Simulation summary

- Rb₂CoS₂ (Ibam, orthorhombic), P(S) center, dopant: P, 25%: PBEsol (remark: not the ground state) electronic density of states near the Fermi level (within about 0.4 eV) 0.593 states/eV per atom, near-EF spin polarization -9.27 %, net spin magnetisation per cell 2.95 μ_B, largest local spin magnetic moment μ_spin 1.024 μ_B
- SrCa₃Zn (Cm, monoclinic): PBEsol mean atomic volume 36.4 Å³ per atom